Computed values

formula, space group, case, theory, mean outward displacement of first-shell atoms from the defect site [Å], largest host-atom relaxation distance [Å]
Ti3Co2Ga3, P31m, "neutral Ga-on-Ti antisite, 24-atom cell", r²SCAN, 0.002, 0.072
ScPd14Zn, P4/mmm, "neutral Pd vacancy (site 5 of 5), 32-atom cell", r²SCAN, -0.047, 0.091
Al4GaIn3N8, Cm, "neutral N vacancy (site 8 of 8), 32-atom cell", r²SCAN, -0.010, 0.371
Al2AsBi, I-42d, "neutral As-on-Al antisite, 32-atom cell", r²SCAN, 0.131, 0.270